Calculations on Ru on Hf's site in monoclinic HfO2 (P21/c) (charge +1, spin 3/2, about C1 symmetry, nucleus: Ru with 6 O at 1.87 to 2.06 Å, part of the defect and with the most spin) with PBEsol on HSE06 geometries yield an atomic spin population (Voronoi partitioning) of 1.923 electrons.
Calculations on the etch step F2(g) → F (on a further Si and a further Si) + F (on the site's own Si), with the surface's Si-Si parted (the first reaction of F2 near the Si-Si dimer bond of (*Si)2(*SiF)SiF; biaxially strained by +2%) on F-terminated Si(100)-(2×1) (one F per dimer atom) (simulation cell of 1.23 nm²) with r2SCAN+rVV10 (remark: not checked against measurements) yield a binding energy of the reactant to the surface (negative if bound) of -0.15 eV and a relative energy of the product (separated reactants = 0) of -6.77 eV.
With r2SCAN+rVV10, we obtain for a wurtzite Al<sub>0.67</sub>Sc<sub>0.33</sub>N(0001) thin-film capacitor with its top and bottom Al(111) electrodes shorted together (film thickness: 10 cation planes, alloy order: zigzag minority-cation chains, electrodes: fcc Al strained to the film, interfaces: abrupt, single domain, plane order: tail to head of P) (remark: not checked against measurements; an electrode reconstructed) an out-of-plane polar shift between the cation and anion sublattices at cation layer 7 of 0.51 angstrom, an out-of-plane polar shift between the cation and anion sublattices at cation layer 8 of 0.50 angstrom, an out-of-plane polar shift between the cation and anion sublattices at cation layer 9 of 0.50 angstrom and an out-of-plane polar shift between the cation and anion sublattices at cation layer 10 of 0.55 angstrom.
Calculations on H_i defect in amorphous In-Ga oxide, cation ratio In:Ga = 1:5 (sample #1 (180 atoms), Fermi level at the CBM, relative to ½H<sub>2</sub>) with HSE06 (relaxed in HSE06) (remark: a learned potential made the glass; not checked against measurements; includes a lasting rearrangement of the glass) yield a minimum E<sub>form</sub> over sites (q = -1, hydroxyl next to 2 trapped electrons) of 0.45 eV.
With r2SCAN+rVV10, we obtain for (Ca, Ti)-codoped GaN in the rocksalt structure (25% and 25% of cation sites, respectively) (zero stress, one Ga<sub>24</sub>Ca<sub>12</sub>Ti<sub>12</sub>N<sub>48</sub> special quasirandom structure (SQS)) (remark: not checked against measurements) a cell parameter a of 4.453 angstrom.
With rev-vdW-DF2//r2SCAN+rVV10, we obtain for the reaction N-[C6H12BO2]* + MoCl5 → N-MoCl4* + [C6H12BO2]Cl at a full inhibitor layer of pinacolborane (bound by HBpin + H* → BC6H12O2* + H2; 1.7 per nm²) on amorphous Si3N4 with 4.3 NH2 and 4.3 NH per nm² (1.16 nm² cell) (remark: not checked against measurements; its edge-sharing tetrahedra may be unusually reactive; one patch of a glass that a learned potential made; the slab has a lower form) an E<sub>TS</sub> − E(separated reactants) of 1.41 eV, an E<sub>a</sub> from the adsorbed state of 2.18 eV, a ΔE<sub>r</sub> for forming the adsorbed products from the non-interacting reactants of -0.15 eV and a reaction energy from the separated reactants to the separated products of 0.05 eV.
Calculations on an In atom (bonded to 5 O; 3.01 Å from the defect) at an O vacancy holding two H (charge 0; as two H on metals; the missing O was bonded to 1 Ga and 3 Zn; nearest metals Zn at 1.7 Å, Zn at 1.9 Å, Zn at 1.9 Å, Ga at 2.4 Å and In at 3.5 Å) in amorphous In-Ga-Zn oxide (In:Ga:Zn = 1:2:1) with LAK on r2SCAN geometries (remark: such values missed their lab check, which had only other elements; a learned potential made the glass; includes a lasting rearrangement of the glass) yield a nuclear quadrupole interaction constant C_Q(¹¹⁵In) of -288 MHz.
With ωB97M-V//ωB97X-D3(BJ), we obtain for the dissociative attachment process e + GeH<sub>2</sub>(CO) → H + GeH(CO)⁻ in the gas phase (remark: not checked against measurements) a thermochemical threshold E<sub>th</sub>(0 K) of 1.50 eV.
With HSE06-D3//r2SCAN+rVV10, we obtain for HfCp2Me2 adsorbed on hydroxylated α-Al2O3(0001), with 15.3 bridging OH per nm² (adsorbed as the whole molecule, 0.73 per square nanometre) (remark: not checked against measurements) a ΔE<sub>ads</sub> (negative means binding) of -1.06 eV.
With HSE, we obtain for the As–N complex (As<sub>Si</sub>–N<sub>O</sub>) in alpha-quartz silicon dioxide (P3<sub>2</sub>21, no. 154) (charge +1, spin 1/2, about C1 symmetry, nucleus: O with 1 Si at 1.67 Å and 1 As at 1.68 Å, 2.75 Å from the atom with the most spin) an atomic p spin population ρ<sub>p</sub> (PAW sphere) of 0.021 electrons.
Calculations on the N–Sn complex (N<sub>O</sub>–Sn<sub>Ga</sub>) in IGZO (InGaZnO<sub>4</sub>) (P2/m, no. 10) (ordered-cation model, ground-state structure for each q) with r²SCAN (remark: its two charges lie on unlike sites or axes; not checked against measurements) yield an ε(0/+1) − E<sub>v</sub> of 0.52 eV, a ∂(ε(+1/0) − E<sub>VBM</sub>)/∂P of -13 meV/GPa and a pressure coefficient of the depth of the (+1/0) charge transition level below the conduction band edge of 32 meV/GPa.
Calculations on a C dangling bond (backed by three Si) with added H near the interface of SiO2 on the polar faces of 4H-SiC (0.9 Å into the 4H-SiC from interface 2, the C face, (000-1), of 4H-SiC against SiO2) with r²SCAN (remark: one site in one model; this method missed its lab check) yield a C-H bond length, charge state 0 of 1.098 angstrom, a harmonic C-H stretch wavenumber, charge state 0 of 3018 cm-1, an anharmonic C-H stretch wavenumber, charge state 0 of 2899 cm-1, a C-D stretch frequency in the harmonic approximation, charge state 0 of 2216 cm-1 and a ν<sub>anh</sub>(C-D), charge 0 of 2151 cm-1.
Calculations on a (001) superlattice of rock-salt SrO and BaO (2 and 1 cation planes in turn, stress-free) with DFT-LDA (remark: not checked against measurements) yield an energy relative to 0.667 rock-salt SrO + 0.333 rock-salt BaO of 70.8 meV per formula unit.
With rev-vdW-DF2//r2SCAN+rVV10, we obtain for CF<sub>4</sub> on the bare (110) surface of rutile SnO<sub>2</sub> (adsorbed as the whole molecule, 0.78 per square nanometre) (remark: not checked against measurements; depends on the slab's thickness) a ΔE<sub>ads</sub> (negative means binding) of -0.28 eV.
With PBEsol on r2SCAN geometries, we obtain for Ag_Ta substitutional defect in amorphous Ta<sub>40</sub>W<sub>35</sub>Si<sub>25</sub> (arithmetic mean over sites) (remark: not checked against measurements; a learned potential made the glass; only 1 site gave a value; sites were chosen for an easy hop of the host's atom) an attractive interaction energy with a neighbouring Ta vacancy (negative if repulsive) of 0.25 eV, a migration barrier into a neighboring Ta vacancy of 0.35 eV and an E<sub>a</sub>(vacancy hop) − E<sub>a</sub>(Ta self-hop), from barrier difference minus vacancy binding of -0.30 eV.
With ωB97M-V//ωB97X-D3(BJ), we obtain for gaseous SiMeBr (name: bromo(methyl)silicon) a lowest-energy spin multiplicity of 1.